## Mn$_{2}$Ba$_{3}$S$_{6}$ (I4/mmm, tetragonal)
r2SCAN+rVV10 results
1D u$_{rms}$(Ba) at 298 K: 0.101 angstrom
1D u$_{rms}$(Mn) at 298 K: 0.091 angstrom
1D u$_{rms}$(S) at 298 K: 0.106 angstrom

## TiMnSr$_{3}$O$_{7}$ (I4mm, tetragonal)
r2SCAN+U results
1D u$_{rms}$(Sr) at 298 K: 0.073 angstrom
1D u$_{rms}$(Mn) at 298 K: 0.053 angstrom
1D u$_{rms}$(Ti) at 298 K: 0.059 angstrom
1D u$_{rms}$(O) at 298 K: 0.082 angstrom

## Pd$_{7}$Se$_{4}$ (P2$_{1}$2$_{1}$2, orthorhombic)
DFT (r2SCAN) results
1D u$_{rms}$(Pd) at 298 K: 0.096 angstrom
1D u$_{rms}$(Se) at 298 K: 0.092 angstrom

## GaRuO4 (P21/c)
DFT (r2SCAN) results
1D u$_{rms}$(Ga) at 298 K: 0.064 angstrom
1D u$_{rms}$(Ru) at 298 K: 0.050 angstrom
1D u$_{rms}$(O) at 298 K: 0.070 angstrom